DFT-r2SCAN run on tetragonal As2 Mg2 P4 Zn1 (space group P-42m, no. 111) (remark: doubtful: the cell and its end members may not have kept one structure) finished: energy of mixing from Mg3As2P4 and Zn3As2P4 in the P-43m structure = 2.580 meV/atom